Crystal  Space group  Functional  Volume per atom [A^3/atom]
tantalum titanium silicide TaTiSi4  P2/c  DFT (PBEsol)  14.0